Calculated properties

Within r²SCAN, AlSrF₅ (P2₁/c) is found to have a shear modulus μ of 36 GPa and a Young's modulus of 92 GPa.